| crystal | symmetry | system | functional | IP [eV] |
|---|---|---|---|---|
| monoclinic Ca3Co2O6 | C2/c, #15 | (001) slab, outermost layer Ca, subsurface O, from the bulk band edges | r²SCAN+U | 4.31 |